crystal & space group & case & theory & calculated smallest direct gap [eV] \\
\hline
GaGeHSr & P3m1 & under biaxial strain of +1% in the (101̄0) plane & HSE06@PBE & 0.837 \\
HfO₄Ti & Pc & - & GW (G0W0@PBE) & 4.750 \\